According to r²SCAN, intermetallic La2Ir2Ag (Immm) has a wavelength at the reflectance minimum of 580 nm and a reflectance at the dip minimum of 45 %.
At the r²SCAN level, Ti4AgGaC2 (titanium silver gallium carbide) (P6_3/mmc) shows a wavelength at the reflectance minimum of 410 nm and a reflectance at the dip minimum of 39 %.
At the r²SCAN level, Hf6GaAs2 (hafnium gallium arsenide) (P-62m) shows a wavelength at the reflectance minimum of 410 nm and a reflectance at the dip minimum of 38 %.
According to r2SCAN+rVV10, neodymium antimonide (P4/mmm) has a wavelength at the reflectance minimum of 570 nm and a reflectance at the dip minimum of 47 %.
According to r2SCAN+rVV10, Cs2PdAt6 (Fm-3m) has a wavelength at the reflectance minimum of 560 nm and a reflectance at the dip minimum of 5 %.
At the r²SCAN level, manganese metal (I-43m) shows a wavelength at the reflectance minimum of 420 nm and a reflectance at the dip minimum of 44 %.
According to r2SCAN+rVV10, intermetallic Mg6IrBi2 (Immm) has a wavelength at the reflectance minimum of 660 nm and a reflectance at the dip minimum of 29 %.
According to r²SCAN, intermetallic Zr2PtCu (P2_1/m) has a wavelength at the reflectance minimum of 460 nm and a reflectance at the dip minimum of 41 %.
According to r²SCAN, intermetallic Y2Zn5Sn (Cmcm) has a wavelength at the reflectance minimum of 520 nm and a reflectance at the dip minimum of 49 %.
At the r²SCAN level, ScPtSi (P-62m) shows a wavelength at the reflectance minimum of 390 nm and a reflectance at the dip minimum of 37 %.
According to r²SCAN, intermetallic ScMgAg2 (P4/mmm) has a wavelength at the reflectance minimum of 460 nm and a reflectance at the dip minimum of 48 %.
According to r2SCAN+rVV10, Ba2HfAs3 (barium hafnium arsenide) (Cmcm) has a wavelength at the reflectance minimum of 510 nm and a reflectance at the dip minimum of 30 %.
According to r²SCAN, Y2NbMnSi2 (yttrium niobium manganese silicide) (P-4m2) has a wavelength at the reflectance minimum of 660 nm and a reflectance at the dip minimum of 44 %.
According to r²SCAN, intermetallic Sc2Pd4GaSn (R-3m) has a wavelength at the reflectance minimum of 510 nm and a reflectance at the dip minimum of 31 %.
According to r²SCAN, ordered ScTe0.5Se0.375S0.125 (R-3m) has a wavelength at the reflectance minimum of 450 nm and a reflectance at the dip minimum of 22 %.
At the r²SCAN level, Sc2Ag2C (scandium silver carbide) (R-3m) shows a wavelength at the reflectance minimum of 730 nm and a reflectance at the dip minimum of 47 %.
At the r²SCAN level, Y4PdAl12 (Im-3m) shows a wavelength at the reflectance minimum of 420 nm and a reflectance at the dip minimum of 56 %.
At the r²SCAN level, ScZr2P2 (scandium zirconium phosphide) (P4/mbm) shows a wavelength at the reflectance minimum of 450 nm and a reflectance at the dip minimum of 41 %.
According to r²SCAN, intermetallic Sc3HfCu4 (R-3m) has a wavelength at the reflectance minimum of 460 nm and a reflectance at the dip minimum of 31 %.
According to r²SCAN, intermetallic BaAgGa2 (R-3m) has a wavelength at the reflectance minimum of 420 nm and a reflectance at the dip minimum of 40 %.
At the r²SCAN level, intermetallic Ti2MnRh3 (Cmmm) shows a wavelength at the reflectance minimum of 570 nm and a reflectance at the dip minimum of 51 %.
According to r²SCAN, Ti3MoIr2 (P4/mmm) has a wavelength at the reflectance minimum of 400 nm and a reflectance at the dip minimum of 51 %.
According to r²SCAN, Y2PSe (I41/amd) has a wavelength at the reflectance minimum of 640 nm and a reflectance at the dip minimum of 6 %.
According to r²SCAN, Ir3Te4S2 (C2/m) has a wavelength at the reflectance minimum of 720 nm and a reflectance at the dip minimum of 43 %.